DFT results

According to hybrid DFT (HSE06), the neutral Pd self-interstitial (Pd$_{\mathrm{i}}$) in TiPd$_5$Si (P4/mmm) (28-atom supercell, referenced to the pure elements) (remark: doubtful: it includes the strain energy of another functional's geometry) has a defect formation energy of 1.11 eV.

At the DFT (LDA) level, the neutral Te vacancy (V$_{\mathrm{Te}}$) (3-fold site) in TeAs$_2$ (P$\bar{3}$m1) (63-atom supercell, Te-rich conditions) (remark: doubtful) shows a defect formation energy of 1.71 eV.

According to hybrid DFT (HSE06), the neutral F vacancy (V$_{\mathrm{F}}$) (next to 1 Cs and 5 Rb) in CsRb$_4$F$_5$ (C2/m) (30-atom supercell, referenced to the pure elements) has a defect formation energy of 6.20 eV.

According to r2SCAN+rVV10, a neutral Pd vacancy in ZrCo4Pd (F-43m) (24-atom cell, from the pure elements) has a defect formation energy of 2.60 eV.

According to PET-OMat-S (machine-learned potential), a neutral Pt-on-Fe antisite (Pt$_{\mathrm{Fe}}$) (site 2 of 2) in Fe$_2$Pt (Pnma) (24-atom supercell, Pt-rich conditions) has a defect formation energy of -0.61 eV.

According to SOGGA, a neutral Ge-on-Al antisite (Ge$_{\mathrm{Al}}$) in Co$_6$AlGe (P4/mmm) (32-atom supercell, referenced to the pure elements) (remark: doubtful: it includes the strain energy of another functional's geometry) has a defect formation energy of 0.27 eV.

According to rVV10, a neutral Se-on-S antisite (Se$_{\mathrm{S}}$) (site 2 of 2) in W$_2$SSe$_3$ (P3m1) (48-atom supercell, referenced to the pure elements) has a defect formation energy of 0.60 eV.

According to DFT (PBEsol), a neutral Sn vacancy in ZrSnTe4 (Imma) (24-atom cell, from the pure elements) has a defect formation energy of 1.64 eV.